Simulation summary

r2SCAN gives CNbTa (#156) an elongation of the equilibrium shape of 1, a flatness of the equilibrium shape of 1.03, a mean surface energy of the equilibrium shape of 2.75 J/m², a formation energy of a 5 nm particle of -0.320 eV per atom and a sphericity of the equilibrium shape of 0.89.

r2SCAN predicts that LaY7O12 (C2/c) has an elongation of the equilibrium shape of 1.001, a flatness of the equilibrium shape of 1, a share of the equilibrium shape on its main form of face of 50 %, a mean surface energy of the equilibrium shape of 1.00 J/m², a formation energy of a 5 nm particle of -3.699 eV per atom and a sphericity of the equilibrium shape of 0.85.

r2SCAN gives ZrCd (P4/nmm) an elongation of the equilibrium shape of 1, a flatness of the equilibrium shape of 1.41, a share of the equilibrium shape on its main form of face of 28 %, a mean surface energy of the equilibrium shape of 1.27 J/m², a formation energy of a 5 nm particle of 0.089 eV per atom and a sphericity of the equilibrium shape of 0.93.

r2SCAN predicts that Nb6NiRh (#200) has an elongation of the equilibrium shape of 1, a flatness of the equilibrium shape of 1, a share of the equilibrium shape on its main form of face of 42.6 %, a mean surface energy of the equilibrium shape of 2.56 J/m², a formation energy of a 5 nm particle of 0.135 eV per atom and a sphericity of the equilibrium shape of 0.98.